DFT results

1. LaO (space group Fm-3m): PBEsol density ρ 7.78 g/cm3, ΔE vs. competing phases -55 meV atom⁻¹, DOS(EF) 0.52 per eV per atom
2. CuBO2 (space group I-42d), temperature: 300: Boltzmann equation in r²SCAN+U isotropically averaged lattice contribution to the thermal conductivity at 300 K (DFT+U, r2SCAN functional) 9.50 W m-1 K-1, lowest directional κL at 300 K (r2SCAN+U, phonon BTE) 9.27 W m-1 K-1, ratio of maximum to minimum directional lattice thermal conductivity at 300 K from the Boltzmann transport equation with r2SCAN+U 1.08, mean phonon Γ/ω at 300 K (r2SCAN+U BTE) 2.65 %, relative contribution of phonon coherences to the lattice thermal conductivity at 300 K (BTE, r2SCAN+U) 5.46 %
3. zinc-blende ScN: r²SCAN formation energy per atom -1.8 eV atom⁻¹ [experimental value: ScN (Fm-3m): formation enthalpy = -285 kJ/mol, or -1.48 eV/atom (298 K)]
4. VCrAlB2 (space group Cmcm): r²SCAN volume per atom 10 Å^3/atom
5. ScRhO3 (space group R-3): r²SCAN formation energy per atom -2.3 eV atom⁻¹
6. NaCaLa6Al12Th8Si12O20 (space group R-3m): r²SCAN formation energy per atom -2.2 eV atom⁻¹
7. AcPSe3 (space group P21/m): r²SCANh formation energy per atom -1.3 eV atom⁻¹
8. HfRuP (space group P-62m): r²SCAN r2SCAN square-wire resistivity ρ (w = 8 nm, T = 300 K) 90.3 uOhm cm
9. Tb2OBr3 (space group C2/m): r²SCAN+rVV10 (remark: 4f moments left out) magnetic moment per atom 0.0 Bohr magnetons per atom
10. TiS (space group I41md): r²SCAN bulk modulus B0 150 GPa
11. LiZnInP2 (space group P-4m2), temperature: 300, mass of: Li, mass: 63.5: Boltzmann equation in r²SCAN, with Li's mass set to 63.5 coherence fraction κC/(κP + κC) at 300 K from r2SCAN BTE calculations with one element's mass modified 0.71 %, Γ_4ph/Γ_total of heat-carrying phonons at 300 K (r2SCAN, BTE, mass of one element changed) 9.2 %, Λ50 at 300 K (phonon BTE, r2SCAN, mass of one element changed) 76.5 nm, lattice thermal conductivity along the a axis at 300 K from the Boltzmann transport equation in r2SCAN with the atomic mass of one element changed 8.79 W m-1 K-1, κL along b at 300 K (r2SCAN, phonon BTE, modified mass for one element) 8.79 W m-1 K-1, c-axis lattice thermal conductivity at 300 K from the Boltzmann transport equation in r2SCAN with the atomic mass of one element altered 7.21 W m-1 K-1
12. Al3BC (space group Pnma): r²SCAN bulk modulus B0 152 GPa
13. Mn2HS (space group Cmcm): r²SCAN volume per atom 14 Å^3/atom
14. Bi4WO8Te (space group Pnc2): r²SCAN volume per atom 16 Å^3/atom
15. YMgZn2 (space group Fm-3m), (211) face: r²SCAN E_vac − EF 3.5 eV
16. Sr2Ta2O7 (space group Fd-3m): PBE0 high-frequency dielectric constant ε∞ 4.19, lowest zone-center optical phonon frequency 50 cm⁻¹, highest zone-centre vibrational frequency including the LO shift 878 cm⁻¹
17. Li2Cu5S5 (space group C2): r²SCAN formation energy per atom -0.6 eV atom⁻¹
18. Se8S (space group C2), wavelength: 580, thickness: 500, diameter: 5, bias: 0, gap: HSE06, bands: semilocal: HSE06, with r²SCAN's spin-orbit correction calculated photodiode Eg 1.67 eV
19. LiMoO2 (space group P-1), temperature: 900, bands: hse06, carriers: electrons, doping: 19: r²SCAN's bands fitted to HSE06's (with spin-orbit coupling) E_CBM − E_VBM of the bands used (HSE06+SOC) 1.79 eV
20. MoOs3Si4 (space group R3): r²SCAN magnetic moment per atom 0.0 Bohr magnetons per atom
21. LiMg6CoTa4O18 (space group P3): r²SCAN+rVV10 bulk modulus B0 174 GPa
22. NaCu3TiSe4 (space group P-421m): HSE06 calculated energy band gap 2.3 eV
23. LaPdSb (space group P63mc): r²SCAN volume per atom 26 Å^3/atom
24. LiCuFeSnS4 (space group I-4): r²SCAN magnetic moment per atom 0.0 Bohr magnetons per atom